compound  symmetry  case  functional  remark  result
a-SiO2 (4.1 OH/nm²)  -  reaction O-H* + HfCp(OMe)3 → O-Hf(C5H5)(OMe)2* + MeOH (HfCp(OMe)3 = (cyclopentadienyl)trimethoxohafnium) at a full inhibitor layer of (dimethylamino)trimethylsilane (bound by SiMe3(NMe2) + H* → SiC3H9* + C2H7N; 2.8 per nm²), less one molecule per cell,, surface cell area 1.45 nm²  r²SCAN+rVV10  not checked against measurements; one patch of a glass that a learned potential made; the slab has a lower form  transition-state energy (relative to the separated reactants) -0.65 eV; activation barrier (from the adsorbed state) 0.10 eV; shift of the transition-state energy by the inhibitor (inhibited less uninhibited surface, each at its best site) 0.49 eV; reaction energy (from the separated reactants to the adsorbed products) -1.21 eV; reaction energy (from the separated reactants to the separated products) -0.56 eV
a-InZnO (In:Zn = 1:3)  -  Zn atom (bonded to 4 O; to 3 O without the defect; 2.53 Å from the defect) at interstitial H (charge -1; as a hydroxyl; nearest metals Zn at 2.2 Å, In at 2.4 Å, Zn at 2.5 Å, In at 2.6 Å and Zn at 2.6 Å)  r2SCAN  such values missed their lab check; a learned potential made the glass; it may ionize in a larger cell; metals trap two of the electrons, and in HSE06 such forms are almost never as stable as charge +1; includes a lasting rearrangement of the glass  quadrupole coupling C_Q of ⁶⁷Zn -24.6 MHz; field-gradient asymmetry η 0.78
ZnInGaO4  R3m  Fe at an interstitial site, ordered approximant, q = +3 defect with 5 unpaired e⁻  PBEsol  -  distance from Fe to O (the 6th nearest O) 2.37 Å; stretching force constant between Fe and O (the 6th nearest O) -1.3 eV/Å²; distance from Fe to Zn (the 2 nearest Zn) 2.45 Å; stretching force constant between Fe and Zn (the 2 nearest Zn) 6.0 eV/Å²; distance from Fe to Zn (the 3rd nearest Zn) 2.47 Å; stretching force constant between Fe and Zn (the 3rd nearest Zn) 5.6 eV/Å²
Mo on S's site beside a vacancy of S across the layer in free-standing monolayer 2H-MoS2  -  -  dielectric-dependent range-separated hybrid r²SCAN  such values missed their lab check  transition level above valence band (+1/0) 0.85 eV; transition level below conduction band (+1/0) 1.91 eV; transition level relative to the vacuum level (+1/0) -5.81 eV; transition level above valence band (0/-1) 2.14 eV; transition level below conduction band (0/-1) 0.61 eV; transition level relative to the vacuum level (0/-1) -4.52 eV
the reaction cyclo[CH2CH2CH2CH2CH]* → cyclo[CH2CH2CH2CHCH]* + H* on Mo(321)  -  -  rev-vdW-DF2  this method missed its lab check  activation barrier from the adsorbed reactant 0.15 eV
Mo(C6H6)2 on O-precovered Ru(0001) (quarter monolayer, hcp hollows, 2×2 periodicity)  -  molecular adsorption, coverage 0.99 nm⁻²  rev-vdW-DF2  not checked against measurements; at best metastable, as a reacted form is lower in r2SCAN+rVV10  adsorption energy (negative if bound) -1.24 eV
self-trapped holes (a peroxide at charge +2) in amorphous In-Ga oxide (In:Ga = 1:5)  -  on atoms within a few Å of an O site at the top of the valence band, originally bonded to Ga at 1.86 Å, In at 2.03 Å, In at 2.13 Å  DD-PBE0  a learned potential made the glass; not checked against measurements, and a related check on crystals missed; a single hole may be bound too weakly; one site in one model  effective correlation energy U -0.63 eV
Si(110), with one H on each top Si atom  -  etch step (*Si)(*SiH)2SiF + HF(g) + HF(g) → (*Si)(*SiH)SiF2 + *SiH2 + HF(g) (HF breaking the Si-Si chain bond, with a second HF as the proton's relay), 1.25 nm² cell  transition-state theory on rev-vdW-DF2//r²SCAN+rVV10  r2SCAN+rVV10 missed its lab check on barriers; a lower path may exist  log10 of the rate constant of crossing the barrier in s⁻¹ (from the adsorbed state, 25 °C) -18.4; log10 of the rate constant of crossing the barrier in s⁻¹ (from the adsorbed state, 250 °C) -5.7; log10 of the rate constant of crossing the barrier in s⁻¹ (from the adsorbed state, 600 °C) 1.1
Hf2Pd2In  P4/mbm  cell and coordinates from the r²SCAN meta-GGA  HSE06  -  mean Fermi velocity 6.11 ×10⁵ m/s
a parallel bilayer of MoSe2 midway between AbA BcB and AbA CaC stacking  -  under a vertical pressure of 4 GPa, sites lettered from the bottom, anions in capitals  rev-vdW-DF2  not checked against measurements; sensitive to the choice of valence shells  energy (enthalpy) relative to AbA BcB stacking 43.53 meV per unit cell; interlayer spacing between the facing atomic planes 2.923 Å
CoSi  P2_13  freestanding (100) thin film (t = 0.88 nm), thickness 16 atomic layers, two mixed Co/Si surfaces, each cut 0.87 Å above the underlying Co/Si layer  r2SCAN  magnetic here, unlike the bulk, perhaps spuriously  relaxed interlayer spacing (layers 1 and 2 from the top, negative as they have swapped) -0.031 Å; relaxed interlayer spacing (layers 2 and 3 from the top) 0.603 Å; relaxed interlayer spacing (layers 3 and 4 from the top) 0.289 Å
adsorption system of SiH3Cl on hydroxylated ZrO2(-111) (monoclinic phase), 4.5 bridging OH nm^-2  -  molecular adsorption, coverage 0.75 nm⁻²  r²SCAN+rVV10  not checked against measurements; a bond of the surface opens  adsorption energy (negative if bound) -1.61 eV
P21/c phase of HfO2  -  epitaxial constraint: polar phase (111), biaxial strain +3%, orientation chosen by lowest energy for this phase  LDA  not checked against measurements  mean static permittivity (at fixed strain) 18.7; static permittivity normal to the film (at fixed strain, with its long axis at about 55° to the film's normal, its twofold axis at about 55° to the film's normal and the normal within its obtuse angle) 18.9; mean optical permittivity 5.11; lowest principal static permittivity (at fixed strain) 15.1; middle principal static permittivity (at fixed strain) 19.7; highest principal static permittivity (at fixed strain) 21.2
gas-phase reaction IrI3 + NH3 → IrI2(NH2) + HI  -  -  ωB97M(2)//PBE0-D3(BJ)  not checked against measurements; a ground state's spin is unsure  reaction enthalpy at 298 K 41.5 kJ/mol
YZnSn2  P4/nmm  r2SCAN structure  r²SCAN+SOC  -  product ρλ of resistivity and mean free path (constant mean free path, along a) 14.1 ×10⁻¹⁶ Ω m²; product ρλ of resistivity and mean free path (constant mean free path, along c) 23.8 ×10⁻¹⁶ Ω m²; product ρλ of resistivity and mean free path (constant mean free path, from the conductivity's mean over directions) 16.4 ×10⁻¹⁶ Ω m²
substitutional O at the N site in an amorphous HfO2 stack between TiN(111) electrodes with 5.2 extra O/nm²  -  at a depth of 1.1 Å into the electrode from interface 1, bonded to 6 Ti, 8.6×10¹³ cm⁻²  PBEsol  one site in one model; the oxide holds a little charge at the Fermi level; only its sign was checked against measurements  shift of the electron barrier (positive if the effective work function rises) 0.01 eV